Computed values

Li2B12H12 [P21/c] was studied in r²SCAN, where its 2p orbital population per B atom (occupied states) equals 2.5, its DOS-weighted average of E − E_VBM over occupied B 2p states equals -2.33 eV, its 1s orbital population per H atom (occupied states) equals 1.0 and its DOS-weighted average of E − E_VBM over occupied H 1s states equals -2.51 eV.